Calculated properties

1. rhombohedral Zn₂IrSr in R3̄m: SevenNet-0 (machine-learned potential) isotropic shear modulus μ (Hill approximation) 15.60 GPa, polycrystalline Young's modulus (Hill) 43.53 GPa, elastic tensor component C11 120.1 GPa, elastic tensor component C12 75.12 GPa, elastic tensor component C13 42.32 GPa, elastic tensor component C33 87.51 GPa
2. tetragonal AgSc₃Mg₄ in P4/mmm, Sc-site Cd (14-fold site), 1 in 12: HSE06 electronic density of states near the Fermi level (within about 0.4 eV) 0.558 states/eV per atom
3. monoclinic ordered Mg₀.₂₅Zn₀.₇₅S₀.₈₇₅Se₀.₁₂₅ in Cm, Zn-site Cu (site 1 of 6), 1 in 12: vdW-DF-C09 (remark: doubtful: it includes the strain energy of another functional's geometry) ΔE_sub 1.8 eV
4. MoAl5 in R-3c, Mg substituting for Mo, 1 in 8: HSE06 electronic density of states near the Fermi level (within about 0.4 eV) 0.245 states/eV per atom
5. RhIr₂Fe, (100) thin film, about 8 Å thick ({110} on the underlying tetragonal axes): HSE06 magnetic moment per atom 1.2 μB/atom
6. tetragonal MgCaGe in P4/nmm, Ge-site P, 1 in 8: HSE06 (remark: doubtful: it includes the strain energy of another functional's geometry) ΔE_sub -0.4 eV
7. CaRuBN in P4/nmm, C substituting for N, 1 in 8: HSE03 electronic density of states near the Fermi level (within about 0.4 eV) 0.434 states/eV per atom
8. tetragonal PdTi₂ZrO in I4/mcm, neutral antisite Zr on the Pd sublattice, 30-atom cell: LDA electronic density of states near the Fermi level (within about 0.4 eV) 0.871 states/eV per atom
9. titanium mononitride (TiN): optB88-vdW electronic density of states near the Fermi level (within about 0.4 eV) 0.422 states/eV per atom
10. cubic IrSbTe in P2₁3, (001) surface, 9.6 Å film: LDA electron affinity χ 4.8 eV
11. triclinic VZnO₃ in P1̄: HSE06 maximum site-projected spin moment 0.796 μ_B
12. MgPb3Sn2Te6 in P-1, Sb substituting for Te (next to 3 Pb and 3 Sn), 1 in 18: LDA (remark: doubtful: it includes the strain energy of another functional's geometry) ΔE_sub 0.9 eV